Computed values

compound  system  functional  lowest Wiberg bond order from Ta to the ligand's sulfuryl O  highest Wiberg bond order from Ta to the ligand's sulfuryl O  bond order between tantalum and coordinated OH⁻ from Wiberg analysis  lowest Ta–OH2 Wiberg bond index  maximum Ta–OH₂ Wiberg bond index
aqueous [Ta(SO4)2(OH)(H2O)3]  dodecahedral, singlet, ligand bound by 4 sulfuryl O; ligand, in any protonation state: sulfate  ωB97M-V/SMD//B3LYP-D4 with no outer waters  0.50  0.62  1.02  0.39  0.41